First-principles data

[r2SCAN] Cu3InGa2S3Se3 (P31m) (remark: doubtful: it includes the strain energy of another functional's geometry): energy of mixing from CuInSSe and CuGaSSe in the P3m1 structure = -6.096 meV/atom